Simulation summary

shorted capacitor of polar (Pca21) Hf0.5Zr0.5O2 (001) on Ti-ended TiN(111) and under Mo(110), 8 cation planes thick, ordered alloy, rock-salt TiN and bcc Mo strained to fit the film, abrupt single-domain model, polarization counted from cubic fluorite, polarized away from the top interface, at the interface that the polarization points toward / r²SCAN+rVV10 (remark: not checked against measurements; the film became distorted at an interface; the film reconstructed here) / surface density of contacts between the film's O and the electrode's Ti 22.7 per nm² / shortest distance from a film oxygen atom to an electrode titanium atom 2.09 angstrom / mean interfacial bond length between film O and electrode Ti 2.18 angstrom / surface density of contacts between the film's Hf and the electrode's Ti 12.6 per nm² / shortest distance from a film hafnium atom to an electrode titanium atom 2.88 angstrom / mean interfacial bond length between film Hf and electrode Ti 3.28 angstrom
ferroelectric o-phase (Pca21) HfO2 (001) layer between two grounded Ti-terminated TiB2 (0001) contacts, 8 cation planes thick, AlB2-type TiB2 strained to fit the film, abrupt single-domain model, polarization counted from cubic fluorite, at the interface that the polarization points toward / r²SCAN+rVV10 (remark: not checked against measurements; the film reconstructed here) / surface density of contacts between the film's O and the electrode's Ti 22.9 per nm² / shortest distance from a film oxygen atom to an electrode titanium atom 2.08 angstrom / mean interfacial bond length between film O and electrode Ti 2.20 angstrom / surface density of contacts between the film's Hf and the electrode's Ti 25.5 per nm² / shortest distance from a film hafnium atom to an electrode titanium atom 2.85 angstrom / mean interfacial bond length between film Hf and electrode Ti 3.26 angstrom
capacitor at V = 0 (film: wurtzite ZnO (0001), both electrodes: TiN (111) with Ti termination), 8 cation planes thick, rock-salt TiN strained to fit the film, single domain, at the interface that the polarization points away from / r²SCAN+rVV10 (remark: not checked against measurements; an interface reacted; the film reconstructed here) / surface density of contacts between the film's O and the electrode's Ti 33.3 per nm² / shortest distance from a film oxygen atom to an electrode titanium atom 2.06 angstrom / mean interfacial bond length between film O and electrode Ti 2.12 angstrom / surface density of contacts between the film's Zn and the electrode's Ti 30.1 per nm² / shortest distance from a film zinc atom to an electrode titanium atom 2.60 angstrom / mean interfacial bond length between film Zn and electrode Ti 2.95 angstrom